Calculated properties

## gas-phase dissociative ionization e⁻ + Mo(tBu)Cl5 → MoCl5⁺ + tBu + 2 e⁻
ωB97M-V//ωB97X-D3(BJ) results
remark: not checked against measurements; the neutral has a lower form
thermochemical threshold E_th(0 K): 9.54 eV